Computed values

| Crystal | Space group | Case | Theory | Remark | Calculated maximum bandgap in the neighbourhood of the Fermi energy [eV] | Calculated HOMO-LUMO gap [eV] |
|---|---|---|---|---|---|---|
| Sc4InN5 | R-3m | - | AM05 | - | 0.442 | 0.442 |
| In5AlP4As2 | P3m1 | silicon at the arsenic position (next to 4 In), 1 out of 8 | r2SCAN | doubtful: the moment doesn't fit the electron count, so bands are partly filled on this k-mesh | 0.570 | 0.000 |